First-principles data

PBEsol gives orthorhombic B2NP [No. 31] a G_Hill of 204.7 GPa, a Young's modulus (Voigt–Reuss–Hill average) of 472.7 GPa, a Poisson's ratio νH in the Hill approximation of 0.154, a theoretical Vickers hardness (Hv, empirical model) of 30.91 GPa and a polycrystalline longitudinal sound velocity of 12.45 km/s.
r2SCAN gives rhombohedral Ta2GaC [No. 160] a volume per atom of 14 Å³/atom.
PBEsol predicts that trigonal RbGaGeBr6 [No. 149] has an average ε∞ of 3.747 and a directionally averaged long-wavelength refractive index of 1.936.
PBEsol predicts that hexagonal YRh3Ga2 [No. 191] (remark: doubtful) has an average DOS within approximately ±0.2 eV of the Fermi level of 0.596 states/eV per atom.
PET-OMat-S (machine-learned potential) gives tetragonal Ca2InGaN2 [No. 99] a bulk modulus of 73 GPa.
M11 gives Li2GeSe3 [Imm2] a theoretical minimum vertical band gap of 6.428 eV.
optB88-vdW predicts that Rh2AuAl [P4/mmm] (remark: doubtful: it includes the strain energy of another functional's geometry) has a ΔEf of -0.4 eV per atom.
LDA predicts that trigonal ZrSn2O6 [No. 162] (remark: doubtful) has a mh* (harmonic average over directions) of 1.264 m_0.
PET-OMAD-S (machine-learned potential) predicts that Be6ZnS2Se5 [R3m] has a G_Hill of 48.50 GPa, a Young's modulus (Voigt–Reuss–Hill average) of 120.4 GPa, a second-order elastic constant C11 of 146.5 GPa, a second-order elastic constant C12 of 45.02 GPa, a second-order elastic constant C13 of 36.44 GPa and a second-order elastic constant C33 of 168.8 GPa.
PBEsol gives trigonal Mn7Al2 [No. 164] (remark: doubtful) a total magnetic moment per atom of 0.3 μB/atom.
AM05 gives tetragonal CsAgC2 [No. 131] a ΔEf of 0.4 eV per atom.
HSE12 gives tetragonal ordered Cd0.75Hg0.25Pt [No. 139] a theoretical VBM–CBM gap of 0.0 eV.